Computed values

According to DFT-PBEsol, ordered MgGe0.5Si0.5O3(010) (No. 14) (7.6 Å film) has a surface energy of 1.50 J/m².
According to DFT-PBEsol, elpasolite Rb2NaCrF6(110) (5.9 Å film) has an ionization potential of 4.21 eV.
According to DFT-r2SCAN, N substituting for O in GdSnO (P4/nmm) (1 in 8) has a density of states within about 0.4 eV of the Fermi level of 0.260 states/eV per atom, a spin polarisation near the Fermi level of 4.21 %, a net spin moment of the cell of 55.86 μB and a largest spin moment on one atom of 6.911 μB.
According to HSEsol, Ir3CoSi2(110) (No. 26) (6.9 Å film) (remark: doubtful) has a work function of 5.09 eV.
At the DFT-r2SCAN level, ordered In0.6Ga0.4Te(010) (No. 12) (8.5 Å film) shows a mean distance to the nearest neighbour of 2.836 Å, a distance between the film's outermost nuclei of 7.082 Å and a shortest distance between two atoms of 2.668 Å.
At the DFT-PBEsol level, a neutral Ga vacancy (site 4 of 5) in Sr2MgGa7 (P-4m2) (30-atom cell) (remark: doubtful: it relaxed to a cell whose proportions differ from the given one's by over 8%) shows a density of states within about 0.4 eV of the Fermi level of 0.330 states/eV per atom.
According to DFT-HSE06, RuRh2NiAl4 (No. 99) has a density of states within about 0.4 eV of the Fermi level of 0.189 states/eV per atom.
According to DFT-HSE06, Cr replacing Pt in B20 PtAl (1 in 32) (remark: doubtful) has a substitution energy of 1.89 eV.